{"formula": "La2Rh2In3", "sg": "C2/m", "xc": "DFT (r2SCAN)", "Drude plasma energy ħΩ_p [eV]": 3.42, "square root of the mean-square Fermi velocity [×10⁵ m/s]": 4.21, "product of electrical resistivity ρ and carrier mean free path λ [×10⁻¹⁶ Ω m²]": 19.0, "lowest free-carrier plasma energy [eV]": 2.90, "largest intraband plasma frequency [eV]": 3.81, "resistivity–mean free path product along the best axis [×10⁻¹⁶ Ω m²]": 16.0}
{"formula": "BaIrPd2In4", "sg": "R-3m", "xc": "DFT (r2SCAN)", "real permittivity ε′ at 633 nm": -4.7, "imaginary part of the relative permittivity at 633 nm": 13}
{"formula": "S8O", "sg": "Pca21, No. 29", "xc": "r2SCAN+rVV10", "electron DOS mass mde [m0]": 2.1, "effective density of states for electrons at T = 300 K [cm^-3]": 7.7e+19, "energy of the next conduction band above the lowest one [eV]": 0.12, "effective hole mass [m0]": 4.1, "hole DOS effective mass [m0]": 5.5, "hole effective density of states (Nv) at 300 K [cm^-3]": 3.3e+20}
{"formula": "Zr3Rh3Zn2", "sg": "P63/mcm, No. 193", "xc": "DFT (r2SCAN)", "volume [Å³/atom]": 17.1}
{"formula": "C7H6K3N3O4PbS3", "sg": "P21/m, No. 11", "xc": "r2SCAN shifted to the HSE06 gap+SOC", "index of refraction at 589 nm for light polarized 24° from the c-axis": 1.69, "real part of the refractive index for E ∥ b at 589 nm": 1.78, "index of refraction at 589 nm along a principal axis tilted 40° from a": 1.97}
{"formula": "Zr3Mo4", "sg": "I4/mmm, No. 139", "xc": "DFT (r2SCAN)", "n(Zr 4d) per atom summed over filled states": 3.1, "Zr 4d-band center vs. EF (occupied states) [eV]": -1.71, "n(Mo 4d) per atom summed over filled states": 5.2, "Mo 4d-band center vs. EF (occupied states) [eV]": -2.19}
{"formula": "BaCuAsF", "sg": "P4/nmm", "xc": "DFT (r2SCAN)", "reflectance dip wavelength [nm]": 450, "reflectivity at the bottom of the spectral dip [%]": 18}
{"formula": "SbAsS3", "sg": "Pnma, No. 62", "xc": "hybrid DFT (HSE06)", "computed bandgap energy [eV]": 1.90, "experiment": "SbAsS3 (amorphous): optical gap 1.87 eV (film, 298 K, indirect allowed Tauc fit, after 532 nm laser illumination, optical transmission)"}